Simulation summary

rutile TiO2 supercell (16 formula units) containing 1 oxygen vacancy and 2 Al substituting for Ti, lowest arrangement found, (001) film at -1% biaxial strain, space group Fmm2, the ideal rutile cell's axes a ≤ b; r²SCAN+rVV10 (remark: this method missed its lab check; the rutile cell can't hold a distortion that may lower it; functionals disagree on whether it's polar; the cell is polar, so this may be a frozen ferroelectric's response; r2SCAN+rVV10 missed a lab check of how strain shifts anatase's soft mode; undoped rutile TiO2 comes out much too soft); soft-mode frequency along a: 87 cm-1; soft-mode frequency along b: 87 cm-1; soft-mode frequency along c: 51 cm-1; soft-mode share of the ionic permittivity along a: 0.36; soft-mode share of the ionic permittivity along b: 0.36; soft-mode share of the ionic permittivity along c: 0.66
rutile TiO2 supercell (8 formula units) containing 1 oxygen vacancy and 1 Mg substituting for Ti, most stable configuration found, (101)-oriented film pseudomorphic on IrO2, P1 symmetry, axes of the ideal rutile cell; r²SCAN+rVV10 (remark: this method missed its lab check; for one orientation of the dopants; r2SCAN+rVV10 missed a lab check of how strain shifts anatase's soft mode; undoped rutile TiO2 comes out much too soft); soft-mode frequency along a: 92 cm-1; soft-mode frequency along b: 225 cm-1; soft-mode frequency along c: 122 cm-1; soft-mode share of the ionic permittivity along a: 0.16; soft-mode share of the ionic permittivity along b: 0.22; soft-mode share of the ionic permittivity along c: 0.24
rutile cell of 8 TiO2 formula units with 1 Ti replaced with Sc and 1 H inserted interstitially, energetically most favorable arrangement found, stress-free (P1), referred to the ideal rutile cell with a ≤ b; GGA-PBEsol (remark: the same calculation in r2SCAN+rVV10 missed its lab check; undoped rutile TiO2 comes out much too soft); soft-mode frequency along a: 71 cm-1; soft-mode frequency along b: 166 cm-1; soft-mode frequency along c: 97 cm-1; soft-mode share of the ionic permittivity along a: 0.20; soft-mode share of the ionic permittivity along b: 0.47; soft-mode share of the ionic permittivity along c: 0.14
gallium-doped TiO2 in the rutile phase (3 Ga replacing Ti, 1 Ga interstitial, 16-f.u. cell), energetically most favorable arrangement found, stress-free (P1), referred to the ideal rutile cell with a ≤ b; DFT-LDA (remark: the same calculation in r2SCAN+rVV10 missed its lab check; the rutile cell can't hold a distortion that may lower it; undoped rutile TiO2 comes out much too soft); soft-mode frequency along a: 222 cm-1; soft-mode frequency along b: 199 cm-1; soft-mode frequency along c: 262 cm-1; soft-mode share of the ionic permittivity along a: 0.28; soft-mode share of the ionic permittivity along b: 0.27; soft-mode share of the ionic permittivity along c: 0.18
anatase TiO2:Hf (1 Hf_Ti per 8 f.u.), (001) film at +2% biaxial strain, space group P2, the ideal anatase cell's axes a ≤ b; DFT-LDA (remark: the same calculation in r2SCAN+rVV10 missed its lab check; the cell is polar, so this may be a frozen ferroelectric's response; r2SCAN+rVV10 missed a lab check of how strain shifts anatase's soft mode); soft-mode frequency along a: 100 cm-1; soft-mode frequency along b: 100 cm-1; soft-mode frequency along c: 100 cm-1; soft-mode share of the ionic permittivity along a: 0.15; soft-mode share of the ionic permittivity along b: 0.15; soft-mode share of the ionic permittivity along c: 0.11
rutile TiO2 with 1 Al for Ti and 1 Ta for Ti in 8 formula units, lowest arrangement found, (110) film clamped to the lattice of IrO2, space group Cm, the ideal rutile cell's axes a ≤ b; DFT-LDA (remark: the same calculation in r2SCAN+rVV10 missed its lab check; for one orientation of the dopants; the cell is polar, so this may be a frozen ferroelectric's response; r2SCAN+rVV10 missed a lab check of how strain shifts anatase's soft mode; undoped rutile TiO2 comes out much too soft); soft-mode frequency along a: 25 cm-1; soft-mode frequency along b: 25 cm-1; soft-mode frequency along c: 61 cm-1; soft-mode share of the ionic permittivity along a: 0.41; soft-mode share of the ionic permittivity along b: 0.41; soft-mode share of the ionic permittivity along c: 0.35
anatase-type TiO2 containing 1 oxygen vacancy and 2 Ti-site Nd for every 16 formula units, minimum-energy configuration among those examined, symmetry P1, at zero applied stress, ideal anatase axes ordered a ≤ b; GGA-PBEsol (remark: the same calculation in r2SCAN+rVV10 missed its lab check; the cell is polar, so this may be a frozen ferroelectric's response); soft-mode frequency along a: 256 cm-1; soft-mode frequency along b: 238 cm-1; soft-mode frequency along c: 327 cm-1; soft-mode share of the ionic permittivity along a: 0.15; soft-mode share of the ionic permittivity along b: 0.25; soft-mode share of the ionic permittivity along c: 0.07
rutile TiO2 with 2 La for Ti and 1 O vacancy in 8 formula units, lowest arrangement found, (101) film clamped to the lattice of SnO2, space group P1, the ideal rutile cell's axes; GGA-PBEsol (remark: the same calculation in r2SCAN+rVV10 missed its lab check; the rutile cell is probably only metastable; the rutile cell is partly reconstructed; for one orientation of the dopants; r2SCAN+rVV10 missed a lab check of how strain shifts anatase's soft mode; undoped rutile TiO2 comes out much too soft); soft-mode frequency along a: 162 cm-1; soft-mode frequency along b: 212 cm-1; soft-mode frequency along c: 98 cm-1; soft-mode share of the ionic permittivity along a: 0.18; soft-mode share of the ionic permittivity along b: 0.12; soft-mode share of the ionic permittivity along c: 0.10
CaTiO3 crystallized in a perovskite lattice, (111) film at +2% biaxial strain, space group Pc, pseudocubic axes a ≤ b ≤ c; GGA-PBEsol (remark: the same calculation in r2SCAN+rVV10 missed its lab check; the cell is polar, so this may be a frozen ferroelectric's response; r2SCAN+rVV10 missed a lab check of how strain shifts anatase's soft mode); soft-mode frequency along a: 75 cm-1; soft-mode frequency along b: 75 cm-1; soft-mode frequency along c: 118 cm-1; soft-mode share of the ionic permittivity along a: 0.34; soft-mode share of the ionic permittivity along b: 0.34; soft-mode share of the ionic permittivity along c: 0.25
TiO2:Hf (rutile, 1 Hf_Ti in 8 f.u.), commensurately strained (110) film on SnO2, P1 structure, indexed on the ideal rutile cell with a ≤ b; GGA-PBEsol (remark: the same calculation in r2SCAN+rVV10 missed its lab check; functionals give different space groups; for one orientation of the dopants; the cell is polar, so this may be a frozen ferroelectric's response; r2SCAN+rVV10 missed a lab check of how strain shifts anatase's soft mode; undoped rutile TiO2 comes out much too soft); soft-mode frequency along a: 159 cm-1; soft-mode frequency along b: 180 cm-1; soft-mode frequency along c: 63 cm-1; soft-mode share of the ionic permittivity along a: 0.16; soft-mode share of the ionic permittivity along b: 0.26; soft-mode share of the ionic permittivity along c: 0.26
rutile-structured TiO2, (001) layer locked in plane to the RhO2 lattice, P42/mnm space group, parent rutile cell with b ≥ a; DFT-LDA (remark: the same calculation in r2SCAN+rVV10 missed its lab check; r2SCAN+rVV10 missed a lab check of how strain shifts anatase's soft mode; undoped rutile TiO2 comes out much too soft); soft-mode frequency along a: 151 cm-1; soft-mode frequency along b: 151 cm-1; soft-mode frequency along c: 159 cm-1; soft-mode share of the ionic permittivity along a: 0.94; soft-mode share of the ionic permittivity along b: 0.94; soft-mode share of the ionic permittivity along c: 1
TiO2 (anatase), I41/amd phase under +0.5% (001) epitaxial strain, crystallographic axes of ideal anatase chosen so that a ≤ b; DFT-LDA (remark: the same calculation in r2SCAN+rVV10 missed its lab check; r2SCAN+rVV10 missed a lab check of how strain shifts anatase's soft mode); soft-mode frequency along a: 232 cm-1; soft-mode frequency along b: 232 cm-1; soft-mode frequency along c: 350 cm-1; soft-mode share of the ionic permittivity along a: 0.80; soft-mode share of the ionic permittivity along b: 0.80; soft-mode share of the ionic permittivity along c: 1
perovskite-type SrTiO3 in which barium replaces 4 of the strontium atoms in 8 formula units, one quasi-random cell, (001) film at +2% biaxial strain, space group Ama2, pseudocubic axes a ≤ b; DFT-LDA (remark: the same calculation in r2SCAN+rVV10 missed its lab check; for one orientation of the dopants; the cell is polar, so this may be a frozen ferroelectric's response; r2SCAN+rVV10 missed a lab check of how strain shifts anatase's soft mode; omits the quantum motion that keeps real SrTiO3 non-polar); soft-mode frequency along a: 141 cm-1; soft-mode frequency along b: 141 cm-1; soft-mode frequency along c: 146 cm-1; soft-mode share of the ionic permittivity along a: 0.19; soft-mode share of the ionic permittivity along b: 0.19; soft-mode share of the ionic permittivity along c: 0.32
rutile (110) TiO2/SiO2 SL, 2 and 1 cation planes in turn, stress-free, space group Cmmm, the ideal rutile cell's axes a ≤ b; GGA-PBEsol (remark: the same calculation in r2SCAN+rVV10 missed its lab check; functionals give different space groups; undoped rutile TiO2 comes out much too soft); soft-mode frequency along a: 49 cm-1; soft-mode frequency along b: 49 cm-1; soft-mode frequency along c: 27 cm-1; soft-mode share of the ionic permittivity along a: 0.54; soft-mode share of the ionic permittivity along b: 0.54; soft-mode share of the ionic permittivity along c: 0.96
rutile TiO2 supercell (8 formula units) containing 1 oxygen vacancy and 1 Mg substituting for Ti, (110) film commensurately strained to a MoO2 substrate, minimum-energy configuration among those examined, P1, ideal rutile axes ordered a ≤ b; GGA-PBEsol (remark: the same calculation in r2SCAN+rVV10 missed its lab check; for one orientation of the dopants; the cell is polar, so this may be a frozen ferroelectric's response; r2SCAN+rVV10 missed a lab check of how strain shifts anatase's soft mode; undoped rutile TiO2 comes out much too soft); soft-mode frequency along a: 113 cm-1; soft-mode frequency along b: 109 cm-1; soft-mode frequency along c: 130 cm-1; soft-mode share of the ionic permittivity along a: 0.16; soft-mode share of the ionic permittivity along b: 0.14; soft-mode share of the ionic permittivity along c: 0.12
coherent, periodic (111) multilayer of perovskite-phase SrTiO3 and SrZrO3, 2 and 2 cation planes in turn, stress-free, space group Pc, pseudocubic axes a ≤ b ≤ c; r²SCAN+rVV10 (remark: this method missed its lab check; omits the quantum motion that keeps real SrTiO3 non-polar); soft-mode frequency along a: 96 cm-1; soft-mode frequency along b: 80 cm-1; soft-mode frequency along c: 80 cm-1; soft-mode share of the ionic permittivity along a: 0.31; soft-mode share of the ionic permittivity along b: 0.12; soft-mode share of the ionic permittivity along c: 0.12
rutile TiO2 supercell (8 formula units) containing 1 oxygen vacancy and 2 Al substituting for Ti, (110) film with 50% of its lattice mismatch to MoO2 taken up as strain, most stable arrangement identified, monoclinic Cm, axes as in ideal rutile, taking a ≤ b; GGA-PBEsol (remark: the same calculation in r2SCAN+rVV10 missed its lab check; the cell is polar, so this may be a frozen ferroelectric's response; r2SCAN+rVV10 missed a lab check of how strain shifts anatase's soft mode; undoped rutile TiO2 comes out much too soft); soft-mode frequency along a: 216 cm-1; soft-mode frequency along b: 216 cm-1; soft-mode frequency along c: 113 cm-1; soft-mode share of the ionic permittivity along a: 0.17; soft-mode share of the ionic permittivity along b: 0.17; soft-mode share of the ionic permittivity along c: 0.63
perovskite SrTiO3 with 4 La for Sr and 4 Sc for Ti in 8 formula units, one quasi-random cell, stress-free, space group P1, pseudocubic axes a ≤ b ≤ c; r²SCAN+rVV10 (remark: this method missed its lab check; the cell is polar, so this may be a frozen ferroelectric's response; omits the quantum motion that keeps real SrTiO3 non-polar); soft-mode frequency along a: 144 cm-1; soft-mode frequency along b: 144 cm-1; soft-mode frequency along c: 148 cm-1; soft-mode share of the ionic permittivity along a: 0.10; soft-mode share of the ionic permittivity along b: 0.22; soft-mode share of the ionic permittivity along c: 0.17
Ruddlesden-Popper-type Sr3Ti2O7 with zirconium substituting for 1 of the titanium atoms in 2 formula units, stress-free, space group C2, the ideal Ruddlesden-Popper cell's axes a ≤ b; DFT-LDA (remark: the same calculation in r2SCAN+rVV10 missed its lab check; the cell is polar, so this may be a frozen ferroelectric's response; its symmetry isn't settled); soft-mode frequency along a: 76 cm-1; soft-mode frequency along b: 80 cm-1; soft-mode frequency along c: 203 cm-1; soft-mode share of the ionic permittivity along a: 0.14; soft-mode share of the ionic permittivity along b: 0.27; soft-mode share of the ionic permittivity along c: 0.13
defective SrTiO3 in the perovskite structure with 1 Sr vacancy and 1 Ti-site W per 4 f.u., most stable configuration found, fully relaxed, P1 symmetry, pseudocubic a ≤ b ≤ c; GGA-PBEsol (remark: the same calculation in r2SCAN+rVV10 missed its lab check; the cell is polar, so this may be a frozen ferroelectric's response; omits the quantum motion that keeps real SrTiO3 non-polar); soft-mode frequency along a: 83 cm-1; soft-mode frequency along b: 116 cm-1; soft-mode frequency along c: 126 cm-1; soft-mode share of the ionic permittivity along a: 0.13; soft-mode share of the ionic permittivity along b: 0.12; soft-mode share of the ionic permittivity along c: 0.29
rutile cell of 8 TiO2 formula units with 1 O replaced with N and 1 H inserted interstitially, most stable of the configurations tested, unstressed, monoclinic Cm, axes as in ideal rutile with a ≤ b; r²SCAN+rVV10 (remark: this method missed its lab check; undoped rutile TiO2 comes out much too soft); soft-mode frequency along a: 63 cm-1; soft-mode frequency along b: 63 cm-1; soft-mode frequency along c: 30 cm-1; soft-mode share of the ionic permittivity along a: 0.30; soft-mode share of the ionic permittivity along b: 0.19; soft-mode share of the ionic permittivity along c: 0.12
coherent, periodic (111) multilayer of perovskite-phase SrTiO3 and CaTiO3, cation planes per layer: 2/2, stress: 0, space group: P-1, axes: pseudocubic, a ≤ b ≤ c; DFT-LDA (remark: the same calculation in r2SCAN+rVV10 missed its lab check; functionals disagree on whether it's polar; omits the quantum motion that keeps real SrTiO3 non-polar); soft-mode frequency along a: 89 cm-1; soft-mode frequency along b: 84 cm-1; soft-mode frequency along c: 84 cm-1; soft-mode share of the ionic permittivity along a: 0.12; soft-mode share of the ionic permittivity along b: 0.30; soft-mode share of the ionic permittivity along c: 0.72
perovskite-type CaTiO3 in which silicon replaces 1 of the titanium atoms in 8 formula units, sp. gr. P-1, zero applied stress, pseudo-cubic basis with c ≥ b ≥ a; DFT-LDA (remark: the same calculation in r2SCAN+rVV10 missed its lab check); soft-mode frequency along a: 104 cm-1; soft-mode frequency along b: 116 cm-1; soft-mode frequency along c: 95 cm-1; soft-mode share of the ionic permittivity along a: 0.19; soft-mode share of the ionic permittivity along b: 0.12; soft-mode share of the ionic permittivity along c: 0.18
TiO2/HfO2 superlattice (anatase structure, (001) orientation), 3 and 1 cation planes in turn, stress-free, space group C2, the ideal anatase cell's axes a ≤ b; GGA-PBEsol (remark: the same calculation in r2SCAN+rVV10 missed its lab check; functionals disagree on whether it's polar; the cell is polar, so this may be a frozen ferroelectric's response); soft-mode frequency along a: 221 cm-1; soft-mode frequency along b: 221 cm-1; soft-mode frequency along c: 106 cm-1; soft-mode share of the ionic permittivity along a: 0.25; soft-mode share of the ionic permittivity along b: 0.25; soft-mode share of the ionic permittivity along c: 0.10